Calculated properties

With r2SCAN+rVV10, we obtain for the TiO2-terminated (001) surface of tetragonal SrTiO3, bare before adsorbing 9.9 HCl per nm² (1.21 nm² surface cell) (remark: a rebuilt layer, which a real surface needn't reach; from a provisional projection) a pre-modification ⟨ICOHP(Sr–O)⟩ over unbroken backbonds of outward-displaced surface Sr coordinated by 5 added Cl of -0.63 eV and a ⟨ICOHP⟩ of intact Sr–O back bonds after modification (lifted surface Sr carrying 5 added Cl) of -0.35 eV. Calculations on the reaction Al(CH3)2Cl* → Al(CH3)2* + Cl* on Al-terminated Al3Ti(110) precovered with 6.4 I per nm² (1.4 nm² cell) with harmonic transition-state theory on r2SCAN+rVV10//rev-vdW-DF2 (remark: the same calculation in rev-vdW-DF2 missed its lab check on clean surfaces' barriers; the surface itself rearranges; the layer rearranges into a lower form than its reference; an adsorbed state may be short-lived; the layer has a lower arrangement that the search missed; the saddle has no imaginary mode on a rigid slab; counts from the reactant's rearranged layer; the top may be too high, as its layer is in a higher form than the reactant's; may be too fast, as any rise to the separated fragments isn't counted) yield a log10 k_f(200 °C) in s⁻¹ of 3.9, a log10 k_f(300 °C) in s⁻¹ of 5.3 and a log10 k_f(400 °C) in s⁻¹ of 6.3. Calculations on amorphous Si2N2O with 1.7 NH2, 3.4 OH and 3.4 NH per nm², after adsorbing 6.8 HF per nm² (1.18 nm² surface cell) with r2SCAN+rVV10 (remark: a rebuilt layer, which a real surface needn't reach; from a provisional projection; one patch of a glass that a learned potential made; the starting surface has a lower form) yield an average H–N ICOHP of added H bonded to 1 N of -9.01 eV and a mean BO(H–N) by ICOBI, added H bonded to 1 N of 0.85. With r2SCAN+rVV10, we obtain for an N atom (bonded to 2 C and Si, and to Al of the surface) of intact adsorbed SiH3(NiPr2) on pristine AlN(10-10) (surface coverage 1.08 nm⁻²) (remark: at best metastable, as a reacted form is lower) a bonded N–C distance of 1.53 angstrom, a bonded N–Si distance of 1.79 angstrom, a N–Al bond length to the surface of 2.21 angstrom and a height along the surface normal, measured from the adsorbate-free slab's topmost heavy atom of 2.2 angstrom. Calculations on C on O's site with added H near the interface of amorphous HfO2 on amorphous In3GaZn2O8 (0.5 Å into the amorphous In3GaZn2O8 from interface 1) with r2SCAN (remark: one site in one model; a metastable level in HSE06; the glass itself may hold the carrier; the same calculation in HSE06 missed its lab check) yield a 0/-1 trap level above the valence band edge of amorphous In3GaZn2O8 of 1.15 eV. With ωB97M-V/SMD//B3LYP-D4, we obtain for Si-O hydrolysis of Si(OH)3-OSn(OH)3 (Sn silicate cluster) aided by H3PO4(aq) (3 additional explicit water molecules, 1 M etchant, associative pathway, not the lowest path found) (remark: this method missed its lab check; the metal has fewer neighbors than in many solids, so may react far more easily than its film; the metal may hold too few waters; forms with a further bridge, which can be much lower, were left out) a largest free energy barrier at 25 °C measured from the reactants or any preceding minimum of 69.1 kJ mol⁻¹. Calculations on an In atom (neighbours O at 1.99, 2.03, 2.10 and 2.12 Å; nearest metal Zn at 2.88 Å; 2.44 Å from the defect) at an O vacancy (charge +2; the missing O was bonded to 2 In and 2 Zn; nearest metals In at 2.4 Å, In at 2.7 Å, Zn at 2.7 Å, Zn at 2.7 Å and Zn at 2.7 Å) in amorphous InZnO_x (In/Zn = 1/1) with HSE06 ΔSCF on r2SCAN geometries (remark: not checked against measurements; a learned potential made the glass; without the cell's charged background, about 0.2 eV higher per unit of positive charge) yield an In 3d chemical shift in binding energy, referenced to the average of all In sites in the defect-free film of 0.62 eV. Calculations on silver at the [1-10] tilt Σ3 (112) symmetric coincidence-site-lattice grain boundary in BCC W (areal solute density 1/0.74 nm⁻²) with r2SCAN (remark: only its sign was checked against measurements) yield an effect of solute on work of separation, per solute atom, Rice-Wang (positive = cohesion-enhancing, negative = embrittling), without solute rearrangement to other surface sites of -1.73 eV and a change in the Griffith work of interfacial separation due to the solute (solute left at the site where cleavage finds it) of -0.38 J m-2. With rev-vdW-DF2, we obtain for the reaction CCCH(O)O* → HCOO* + C2* on Ir(100) (remark: not checked against measurements) an energy of reaction with all species adsorbed separately of -0.76 eV. With r2SCAN on HSE06 geometries, we obtain for Be on Ga's site next to interstitial Li in beta-Ga2O3 in C2/m (charge +1, spin 1/2, on the Ga site with 4 O at a mean 1.84 Å, about Cs symmetry, nucleus: Ga with 5 O at 1.82 to 1.99 Å and 1 Li at 2.36 Å, 2.35 Å from the atom with the most spin) a ⁶⁹Ga quadrupole coupling constant of 5.46 MHz and a site spin magnetisation (Voronoi-cell integration) of -0.002 electrons. With LAK ΔSCF on r2SCAN geometries, we obtain for a metal with a share of the trapped electrons at interstitial H (charge -1; with two electrons trapped on metals) in amorphous In-Ga-Zn oxide (In:Ga:Zn = 1:1:2) (remark: not checked against measurements; a learned potential made the glass; without the cell's charged background, about 0.2 eV higher per unit of positive charge; some sites may ionize in a larger cell; most sites include a lasting rearrangement of the glass; most sites are probably less stable than at charge +1) a mean shift in Zn 2p core-electron binding energy (ΔCEBE) across 11 sites where the atom is zinc, measured from that element's average in the defect-free film of -0.05 eV, a min. ΔBE(Zn 2p) (11 Zn sites, vs. mean Zn BE of the defect-free film) of -0.57 eV and a Zn 2p core-level shift (CLS) from the mean Zn 2p BE of the defect-free film, maximum across the 11 sites that are Zn of 0.39 eV. Calculations on the yttrium-niobium pair (YHf–NbHf) in monoclinic hafnium oxide (q = 0) with r2SCAN yield a q_Bader(O) for one atom 3.0 Å from the defect center (higher of 2 distinct values at this distance) of -1.26 e, an atoms-in-molecules (AIM) charge of one hafnium atom 3.1 Å from the defect's center of 2.64 e, an atoms-in-molecules (AIM) charge of one oxygen atom 3.3 Å from the defect's center of -1.36 e, an average Bader charge of 2 O atoms 3.8 Å from the defect center of -1.35 e, an atoms-in-molecules (AIM) charge of one oxygen atom 4.0 Å from the defect's center of -1.31 e and an atoms-in-molecules (AIM) charge of one oxygen atom 4.2 Å from the defect's center of -1.35 e.